Simulation summary

tetragonal W<sub>4</sub>AmKO<sub>12</sub> in P4/mmm, no. 123 by r2SCAN+U => net moment 0.00 μB/atom
orthorhombic IrCo<sub>5</sub>Cr<sub>2</sub> in Amm2, no. 38 by r²SCAN => net moment 0.29 μB/atom
TlFeOsO6 in P312 by r2SCAN+U => net moment 0.35 μB/atom
orthorhombic PuK<sub>2</sub>Cl<sub>5</sub> in Pnma, no. 62 by r2SCAN+rVV10 => net moment 0.62 μB/atom
NaNbF5 in C2/c by r²SCAN => net moment 0.14 μB/atom
rhombohedral MoCrO<sub>3</sub> in R-3, no. 148 by r2SCAN+U => net moment 0.00 μB/atom
Fe2CoPd9 in P4/mmm by r²SCAN => net moment 1.00 μB/atom
K3Ca4F12 in Im-3 by r²SCAN => net moment 0.05 μB/atom